gaseous NbF4(NH3), name: amminetetrafluoroniobium
functional: ωB97M-V//ωB97X-D3(BJ)
remark: not checked against measurements
adiabatic electron affinity (the anion is in loosely held pieces): 0.85 eV